ZrTi4MoO13 (C2/m); r2SCAN+rVV10; cell volume per atom 12.0 Å^3/atom
CaTh2N3F (Cmcm); r2SCAN+rVV10; cell volume per atom 17.1 Å^3/atom
Ca3Cu2ZnAs3 (P-62m); hybrid DFT (HSE06); cell volume per atom 20.8 Å^3/atom
Ca2LaCd2Ge2O8(AsO4) (I41/acd); DFT (r2SCAN); cell volume per atom 13.2 Å^3/atom